Computed values

optB88-vdW run on CsMnInCl6 (11-20) (space group P312, #149), 9.8 Å film finished: largest spin moment on one atom = 4.606 μB
HSEsol run on KAgF6 (space group R-3m, #166) finished: computed band gap = 3.56 eV